When a neutral vacancy on the Cu sublattice (VCu) (site 3 of 4) in Cu6InSi (Pmm2) (32-atom cell, from the pure elements) is calculated with HSE06 (remark: doubtful: it includes the strain energy of another functional's geometry), the formation enthalpy is 0.67 eV.
We ran SevenNet-l3i5 (machine-learned potential) on UAl4 (Imma) (remark: not the ground state) and found that its formation energy is -0.12 eV/atom. In the lab, it shows a formation enthalpy of -129.7 kJ/mol.
When Os replacing Ru (OsRu) in YRu4P2 (P4_2/mnm) (1 in 16) is calculated with r²SCAN+rVV10, the N(E) within ~0.4 eV of E_F is 0.705 states/eV per atom.
We ran GGA-PBEsol on the (1 0 0) face of LiNbWO6 (P-42_1m) (7.0 Å film) and found that its mean distance to the closest neighbouring atom is 1.837 Å, its height difference between the highest and lowest nuclei in the film is 6.880 Å and its shortest nearest-neighbor distance is 1.751 Å.
When HfZrZn2Ga4 (I4/mmm) is calculated with WC (remark: doubtful: it includes the strain energy of another functional's geometry), the E_mix (ref. ZrZnGa2 and HfZnGa2, both P4/mmm) is 0.210 meV/atom.
We ran HSE06 on Y2CoZn (Fm-3m) and found that its N(E) within ~0.2 eV of E_F is 0.553 states/eV per atom and its mean Fermi speed is 5.467 10⁵ m/s.
We ran OFR2 on Au5Cu (P4/mmm) and found that its N(E) within ~0.2 eV of E_F is 0.272 states/eV per atom.
We ran r²SCAN on Sn replacing Ge (SnGe) in Cu2ZnGeTe4 (I-42m) (1 in 4) and found that its substitutional energy is -0.32 eV.
We ran r²SCAN+D3(BJ)+SOC on a neutral Te antisite on the Mo site (TeMo) (next to 1 S, 3 Se and 2 Te) in Mo4S2Se5Te (Pm) (24-atom cell, from the pure elements) (remark: doubtful: it includes the strain energy of another functional's geometry) and found that its formation enthalpy is 5.33 eV.
We ran HSE06 on In replacing Sn (InSn) in Sn2OFBr (C2/m) (1 in 12) and found that its net magnetic moment of the simulation cell (spin only) is 1 μ_B and its maximum spin magnetic moment on a single atom is 0.192 μ_B.
We ran GGA-PBEsol on Al substituting for Nb in Nb2C (P-3m1) (1 in 18) and found that its substitutional energy is 1.21 eV.
We ran r²SCAN+D3(BJ) on Ti2Ag (I4/mmm) and found that its N(E) within ~0.2 eV of E_F is 0.616 states/eV per atom and its mean Fermi speed is 3.685 10⁵ m/s.